Simulation summary

rhombohedral AlGaO3 (R32), Al diffusion via vacancies, ion charge: 3, path: the easiest that leads in all three directions by r²SCAN on a learned potential's paths -> E_m (3D) 1.99 eV
orthorhombic Ag3AsS4(010) surface (Pmn21), terminated by 2 S over 2 Ag, from the bulk band edges by HSE06 -> CBM depth below vacuum 4.68 eV
tetragonal Sc2Si4V3(110) surface (P41212), terminated by Sc4VSi4 over 2 Si by r2SCAN -> direction-averaged surface stress (tensile positive) 1.7 N/m
wurtzite AlN (P63mc), Mg_Al-S_N associate by HSE06 -> ε(0/1+) − E_v 0.28 eV, E_c − ε(0/1+) 5.32 eV
Ga3AlN4 (Pm), Co on Ga's site, site 1b at 0.0 0.5 0.5, in the growth that favours it most by r²SCAN with HSE06 band edges -> defect formation energy at mid-gap 2.45 eV
Mo0.375Sc0.625N (Fm-3m), chemically disordered alloy by r2SCAN -> average magnitude of the local Mo spin moment (atomic spheres) 0.43 μ_B
monoclinic BaGa2O8Si2 (C2/c), point defect V_Si, Wyck. 8f, x/a = 0.08, y/b = 0.36, z/c = 0.52 by r²SCAN with HSE06 band edges (remark: further charges may be stable) -> no. of unpaired e⁻ (charge +2) 0.00, no. of unpaired e⁻ (charge +1) 1, no. of unpaired e⁻ (charge 0) 0.00, no. of unpaired e⁻ (charge -2) 0.00, no. of unpaired e⁻ (charge -4) 0.00
rock-salt MgO, As_i migration, singly negative by RPA+ on r²SCAN's orbitals (remark: this method missed its lab check) -> migration energy E_m for 3D transport 1.03 eV
orthorhombic Tl2MnF5·H2O(010) surface (Cmcm), terminated by 2 F over 2 Tl by r²SCAN+U+rVV10 -> direction-averaged surface stress (tensile positive) 0.4 N/m
orthorhombic CaIn2Pd (Cmcm), dilute S dopant by r2SCAN (remark: it replaces In; with a chemical potential of -0.55 eV for the replaced atom) -> heat of solution ΔH_sol from the pure element -1.03 eV
hexagonal O9Sc2Se3 (P63/m), point defect V_O, Wyckoff site 12i, x = 0.17, y = 0.75, z = 0.58 by r²SCAN with HSE06 band edges (remark: further charges may be stable) -> 0–0 transition energy for electron capture starting from charge state +1 3.37 eV, reorganisation energy λ for electron capture by a centre of charge +1 1.07 eV, mean energy of the phonons coupled to electron capture by a center of charge +1 73 meV, S (Huang–Rhys, lower bound) for e⁻ capture at q = +1 14.7, classical NMP barrier (e⁻ capture, initial charge state +1) 1.24 eV, emission peak energy for radiative electron capture in charge state +1 2.30 eV
hexagonal WC (P-6m2), dilute Y solute on W's site by r2SCAN -> enthalpy of dissolution per solute atom at saturation 4.92 eV, volume change 8.0 Å³ per solute atom
La2SiO5 (P21/c), (10-2) surface, ending in O over O and O by r2SCAN -> E − E_VBM of occupied surface states 0.15 eV, direction-averaged surface stress (tensile positive) 1.3 N/m
hexagonal Ge3Sc5(0001) surface (P63/mcm), terminated by 2 Sc over Sc3Ge3 by r2SCAN -> work function Φ 2.34 eV
sinoite (N2OSi2), O_N-V_N associate by PBE0 -> ε(0/2+) − E_v 2.36 eV, ε(1-/0) − E_v 5.66 eV, ε(2-/1-) − E_v 5.91 eV
InAl3N4 (Cm), In vacancy by r²SCAN with HSE06 band edges -> 0–0 transition energy for electron capture starting from charge state 0 1.79 eV, reorganisation energy λ for electron capture by a centre of charge 0 0.47 eV, mean energy of the phonons coupled to electron capture by a center of charge 0 66 meV, S (Huang–Rhys, lower bound) for e⁻ capture at q = 0 7.2, classical NMP barrier (e⁻ capture, initial charge state 0) 0.92 eV, emission peak energy for radiative electron capture in charge state 0 1.31 eV
Y6IrO12 (R-3), (10-11) surface, ending in O over O and Y, from the bulk band edges by r2SCAN -> ionisation energy 6.03 eV
Ag3SiSe4 (I-42m), (001) surface, ending in half a plane of Ag over 2 Se by r²SCAN+rVV10 -> surface formation energy 0.40 J m-2
zircon-type HfO4Si, neutral point defect V_O, net charge 0 by HSE06 (remark: this method missed its lab check) -> E_f relative to half a free O2 molecule 5.96 eV
diamond-cubic C, Zn_i migration, net charge 0 by HSE06 (remark: At the lowest form the closed shell isn't the lowest electronic state; In r2SCAN, at the lowest form, the triplet lies only -0.04 eV from the closed shell before it relaxes, and no path was calculated in it) -> E_m along [1 0 -1] 1.83 eV
columbite O2Ti(110) surface, terminated by O over Ti, from the bulk band edges by HSE06 -> CBM depth below vacuum 3.84 eV; vs experiment: O2Ti (phase not stated): electron affinity 4.8 eV (single crystal, (110) face, derived from measured work function minus bulk Fermi level depth, UPS and conductivity)
tetragonal Al3B2Ru4(100) surface (P4/mmm), terminated by Ru2Al over Al and, on the other side, terminated by Al over 2 B by r2SCAN -> surface energy γ̄ (mean of top and bottom surfaces) 2.41 J m-2, directionally averaged mean tensile surface stress f 0.6 N/m
orthorhombic SiS2 (Ibam), self-trapped hole by r²SCAN+rVV10 (remark: no self-trapped carrier was found) -> trapping energy E_trap 0.00 eV
cubic ordered Mg0.25Hg0.75Te (P-43m), point defect La_Hg, at the allowed chemical potentials that minimize its formation energy by r²SCAN+rVV10 with HSE06 band edges -> defect formation energy at mid-gap 1.17 eV